Calculated properties

Ta3MoWC5 (space group Imm2, orthorhombic) was studied in PW91 (remark: doubtful: it includes the strain energy of another functional's geometry), where its mixing energy relative to Ta3Mo2C5 and Ta3W2C5 in the Immm structure equals -1.303 meV/atom.